Simulation summary

amorphous ternary oxide containing gallium and zinc in a mole ratio of 2 to 1, Zn atom (bonded to 4 O; 3.61 Å from the defect) at an O vacancy (charge 0; the missing O was bonded to 2 Ga and 1 Zn; nearest metals Ga at 1.7 Å, Zn at 1.7 Å, Ga at 2.4 Å, Ga at 3.2 Å and Ga at 3.5 Å) / DFT-r2SCAN (remark: such values missed their lab check; a learned potential made the glass) / quadrupole coupling C_Q of ⁶⁷Zn: -17.1 MHz / field-gradient asymmetry η: 0.55
amorphous ternary oxide containing indium and zinc in a mole ratio of 1 to 5, Zn atom (bonded to 4 O at 1.95 to 2.03 Å) (the higher in coupling of 2 such), defect-free, quenched sample 4 / LAK on r2SCAN geometries (remark: such values missed their lab check; a learned potential made the glass) / quadrupole coupling C_Q of ⁶⁷Zn: 14.5 MHz
amorphous ternary oxide containing gallium and zinc in a mole ratio of 1 to 5, Zn atom (neighbours O at 1.91, 1.99 and 2.05 Å; H at 1.69 Å; nearest metal Ga at 2.89 Å; 1.69 Å from the defect) at an O vacancy holding one H (charge -1; as H on metal; the missing O was bonded to 1 Ga and 3 Zn; nearest metals Ga at 1.6 Å, Zn at 1.7 Å, Zn at 2.1 Å, Zn at 2.2 Å and Zn at 3.0 Å) / LAK on r2SCAN geometries (remark: such values missed their lab check; a learned potential made the glass; it may ionize in a larger cell; metals trap two of the electrons, and in HSE06 such forms are almost never as stable as charge +1) / quadrupole coupling C_Q of ⁶⁷Zn: -16.6 MHz / field-gradient asymmetry η: 0.82
amorphous ternary oxide containing indium and zinc in a mole ratio of 1 to 2, Zn atom (bonded to 4 O; 2.53 Å from the defect) at interstitial H (charge -1; as a hydroxyl; nearest metals In at 2.4 Å, Zn at 2.5 Å, Zn at 2.5 Å, In at 2.6 Å and Zn at 3.4 Å) / DFT-r2SCAN (remark: such values missed their lab check; a learned potential made the glass; it may ionize in a larger cell; metals trap two of the electrons, and in HSE06 such forms are almost never as stable as charge +1) / quadrupole coupling C_Q of ⁶⁷Zn: 21.2 MHz / field-gradient asymmetry η: 0.12
amorphous In-Zn oxide (In:Zn = 1:1), Zn atom (bonded to 4 O; 3.50 Å from the defect) at an O vacancy (charge 0; the missing O was bonded to 1 In and 2 Zn; nearest metals In at 1.2 Å, Zn at 1.8 Å, Zn at 1.8 Å, In at 3.4 Å and Zn at 3.5 Å) / LAK on r2SCAN geometries (remark: such values missed their lab check; a learned potential made the glass) / quadrupole coupling C_Q of ⁶⁷Zn: -8.6 MHz
a-In–Ga–Zn–O with cation ratio In:Ga:Zn = 1:1:4, Zn atom (bonded to 4 O; 3.56 Å from the defect) at an O vacancy with one H 3.4 Å away (charge -1; as H on metal; the missing O was bonded to 1 Ga and 2 Zn; the metals nearest to the vacant site are Zn at 1.6 Å, Zn at 1.7 Å, Zn at 2.1 Å, Zn at 2.2 Å and Zn at 3.3 Å) / HSE06 on r2SCAN geometries (remark: such values missed their lab check; a learned potential made the glass; it may ionize in a larger cell; metals trap two of the electrons, and in HSE06 such forms are almost never as stable as charge +1; includes a lasting rearrangement of the glass) / quadrupole coupling C_Q of ⁶⁷Zn: 14.3 MHz
amorphous ternary oxide containing indium and zinc in a mole ratio of 1 to 3, Zn atom (bonded to 4 O; 1.80 Å from the defect) at an O vacancy (charge +2; the missing O was bonded to 4 Zn; nearest metals Zn at 1.8 Å, Zn at 1.9 Å, Zn at 2.0 Å, Zn at 2.1 Å and Zn at 3.0 Å) / DFT-r2SCAN (remark: such values missed their lab check; a learned potential made the glass; the sign means little, as η is near 1) / quadrupole coupling C_Q of ⁶⁷Zn: 7.2 MHz / field-gradient asymmetry η: 0.90
a-In–Ga–Zn–O with cation ratio In:Ga:Zn = 2:3:1, Zn atom (bonded to 4 O at 1.95 to 1.99 Å), defect-free, quenched sample 5 / r2SCAN with semicore states (remark: such values missed their lab check; a learned potential made the glass) / quadrupole coupling C_Q of ⁶⁷Zn: 21.4 MHz
a-In–Ga–Zn–O with cation ratio In:Ga:Zn = 5:1:6, Zn atom (with a share of the trapped electrons; neighbours O at 1.97, 2.01 and 2.16 Å; nearest metal In at 2.71 Å; 1.57 Å from the defect) at an O vacancy (charge 0; the missing O was bonded to 3 In and 1 Zn; nearest metals Zn at 1.6 Å, In at 2.1 Å, In at 2.3 Å, In at 2.8 Å and In at 2.9 Å) / DFT-r2SCAN (remark: such values missed their lab check; a learned potential made the glass) / quadrupole coupling C_Q of ⁶⁷Zn: 19.0 MHz / field-gradient asymmetry η: 0.72
amorphous ternary oxide containing indium and zinc in a mole ratio of 2 to 1, Zn atom (bonded to 4 O at 1.91 to 2.22 Å), defect-free, quenched sample 3 / r2SCAN with semicore states (remark: such values missed their lab check; a learned potential made the glass) / quadrupole coupling C_Q of ⁶⁷Zn: 31.5 MHz
amorphous ternary oxide containing gallium and zinc in a mole ratio of 5 to 1, Zn atom (bonded to 4 O at 1.95 to 2.00 Å), defect-free, quenched sample 8 / LAK on r2SCAN geometries (remark: such values missed their lab check; a learned potential made the glass) / quadrupole coupling C_Q of ⁶⁷Zn: 13.9 MHz
amorphous Ga-Zn oxide (Ga:Zn = 1:2), Zn atom (bonded to 4 O; 3.32 Å from the defect) at an O vacancy holding one H (charge -1; as H on metal; the missing O was bonded to 1 Ga and 2 Zn; nearest metals Zn at 1.4 Å, Ga at 1.6 Å, Zn at 2.3 Å, Zn at 3.2 Å and Zn at 3.3 Å) / HSE06 on r2SCAN geometries (remark: such values missed their lab check; a learned potential made the glass; metals trap two of the electrons, and in HSE06 such forms are almost never as stable as charge +1; the sign means little, as η is near 1) / quadrupole coupling C_Q of ⁶⁷Zn: -18.8 MHz